{"formula": "Sn2Rh", "sg": "I4/mcm, No. 140", "case": "As_Sn, 1-in-16 replacement", "xc": "N12", "remark": "doubtful: it includes the strain energy of another functional's geometry", "substitution energy [eV]": 0.6}
{"formula": "ordered Sn0.5Ge0.25Si0.25", "sg": "I212121, No. 24", "case": "P_Sn (next to 2 Ge and 2 Sn), 1-in-16 replacement", "xc": "r2SCAN", "remark": "doubtful", "substitution energy [eV]": 0.5}